DFT results

Task: estimate the HSE06 result for Sn_{Ga}-N_{O} in monoclinic Ga2O3 (charge +1, spin 1/2, on the Ga site with 6 O at a mean 2.00 Å and the O site with 3 Ga at a mean 1.87 Å, about Cs symmetry, nucleus: Ga with 6 O at 1.93 to 2.09 Å, 3.42 Å from the atom with the most spin).
Answer: nuclear quadrupole coupling constant (NQCC) of gallium-69 9.74 MHz, EFG asymmetry (V_xx − V_yy)/V_zz 0.85, spin-up minus spin-down electron count in the atom's Voronoi cell -0.001 electrons and spin-up minus spin-down p occupation in the atom's PAW sphere -0.001 electrons

Task: estimate the PBEsol on HSE06 geometries result for B_{Ga}-Al_{Ga} in GaN (gallium nitride) (charge +1, spin 1/2, about Cs symmetry, nucleus: Ga with 4 N at 1.93 to 2.05 Å, 5.23 Å from the atom with the most spin, mean of 2 alike).
Answer: nuclear quadrupole coupling constant (NQCC) of gallium-69 23.2 MHz and spin-up minus spin-down electron count in the atom's Voronoi cell 0.001 electrons

Q: What does PBEsol on HSE06 geometries give for V_{O}-Ga_{Al} in theta-Al2O3 (C2/m) (charge -1, spin 1/2, on the Al site with 4 O at a mean 1.77 Å and the O site with 3 Al at a mean 1.79 Å, about C1 symmetry, nucleus: Ga with 3 O at 1.91 to 1.99 Å and 1 Al at 2.42 Å, part of the defect, 3.11 Å from the atom with the most spin)?
A: The nuclear quadrupole coupling constant (NQCC) of gallium-69 is -42.8 MHz and the spin-up minus spin-down electron count in the atom's Voronoi cell is 0.164 electrons.

Q: What does HSE06 give for Ga on Hf's site next to interstitial H in HfZrO4 (Pc) (polar orthorhombic phase, Hf and Zr in alternate (001) planes, charge +1, spin 1/2, about C1 symmetry, nucleus: Ga with 5 O at 1.92 to 2.01 Å and 1 H at 2.15 Å, part of the defect, 2.5 Å from the atom with the most spin) (remark: a lower, rearranged state exists)?
A: The nuclear quadrupole coupling constant (NQCC) of gallium-69 is 16.5 MHz, the EFG asymmetry (V_xx − V_yy)/V_zz is 0.69, the spin-up minus spin-down electron count in the atom's Voronoi cell is -0.001 electrons, the atomic s spin population ρ_s (PAW sphere) is -0.002 electrons, the spin-up minus spin-down p occupation in the atom's PAW sphere is -0.002 electrons and the atomic d spin population ρ_d (PAW sphere) is 0.002 electrons.